Calculated properties

DFT (r2SCAN) gives a neutral vacant Ta site in Ta₂Ti₃Ge₃ (space group P6₃/mcm, No. 193) (supercell size: 32 atoms) a density of states within about 0.4 eV of the Fermi energy of 0.661 states/eV per atom.
DFT (r2SCAN) predicts that the CuAg (112̄0) surface (space group R3̄m, No. 166) (film thickness 5.5 Å) has a density of states within about 0.2 eV of the Fermi energy of 0.336 states/eV per atom.
r2SCAN+D3(BJ) gives Ba2Pd6CuP (space group R-3m) a density of states within about 0.4 eV of the Fermi energy of 0.368 states/eV per atom.
DFT (PBEsol) gives Hg substituting for Ga (site 1 of 3) in Ga7Te10 (space group R32) (1 in 14) a ΔE_sub of 0.72 eV.
SevenNet-l3i5 (machine-learned potential) gives Bi substituting for Sn (2-fold site) in Sn2InSbSe5 (space group P21) (1 in 8) (remark: doubtful: it includes the strain energy of another functional's geometry) a ΔE_sub of 0.51 eV.
HISS+SOC predicts that a 2D sheet of TlCl₂Br (space group Cm, No. 8) (1-layer) (remark: doubtful) has an IP of 8.63 eV.
PET-MAD-S 1.6 (machine-learned potential) gives the Ir₂Ti (100) surface (space group Cmmm, No. 65) (film thickness 7.7 Å) a surface energy σ of 3.11 J m-2.
hybrid DFT (HSE06) gives Ag₃SbF₁₂ (space group P1̄, No. 2) a computed max. energy gap near E_F of 1.687 eV and a computed energy gap between occupied and unoccupied states of 0.080 eV.